First-principles data

Crystal  System  Method  Remark  Stable charge with the Fermi level at the VBM of amorphous La2O3 [e]  Stable charge with the Fermi level at the CBM of amorphous La2O3 [e]
extra O atom at an interstitial site near the amorphous La2O3/amorphous SiO2 interface  4.8 Å into amorphous SiO2 from interface 2, bonded to 1 O + 1 Si at charge 0 and to 2 Si at charge -2  HSE06  one site in one model; shallow levels aren't counted; includes a wider rearrangement of the stack; the defect moves or rebonds away from this site; its depth differs with its charge  0.00  -2
near-interface oxygen vacancy in a-La2O3/a-HfO2  5.7 Å deep in the a-La2O3 layer measured from interface 1, bonded to 4 La  HISS  one site in one model; shallow levels aren't counted; the defect moves or rebonds away from this site; includes a wider rearrangement of the stack; a charge that is stable in HSE06 wasn't tried in r2SCAN; a lower structure may be missing  2  -2